r2SCAN+rVV10 gives one Zn adatom on pseudomorphic 2 ML Zn/Cu(100) (remark: this method missed its lab check on metal adatoms; the adatom is metastable, as it's lower once it enters or rearranges the surface; the adatom is partly embedded, or the surface buckles under it; the added element's arrangement is assumed) an energy of adsorption from the free atom (negative for stable adsorption) of -1.459 eV.

PBEsol predicts that a Pt adatom on Ru(10-10) (remark: the same calculation in r2SCAN+rVV10 missed its lab check on metal adatoms) has an energy of adsorption from the free atom (negative for stable adsorption) of -6.534 eV.

RPBE predicts that a Mg adatom on Rh(110) (remark: the same calculation in r2SCAN+rVV10 missed its lab check on metal adatoms) has an energy of adsorption from the free atom (negative for stable adsorption) of -2.541 eV.

RPBE predicts that a single Al adatom on Al(111) under 1.5% of biaxial compression (remark: the same calculation in r2SCAN+rVV10 missed its lab check on metal adatoms) has an energy of adsorption from the free atom (negative for stable adsorption) of -2.389 eV.